{"formula": "trigonal LiSb4Te7", "sg": "#156", "xc": "r2SCAN+rVV10, from the Fermi surface", "directionally averaged Drude plasma energy [eV]": 1.48}
{"formula": "hexagonal Y-Co-Bi compound Y6CoBi2", "sg": "#189", "xc": "r²SCAN", "photon-energy span of the hyperbolic band [eV]": 0.00, "chroma √(a*² + b*²)": 3, "lightness index L*": 70, "CIE a*": 3, "b*": 0.0, "smallest principal value of ħω_p [eV]": 1.36}